Task: estimate the r2SCANh result for TlKGeCl6 (space group F-43m, No. 216).
Answer: calculated smallest direct gap 3.180 eV